With DFT (PBEsol), we obtain for a two-dimensional (2D) nanosheet of MnBr2 (manganese(II) bromide) a conduction band minimum below the vacuum level of 4.47 eV.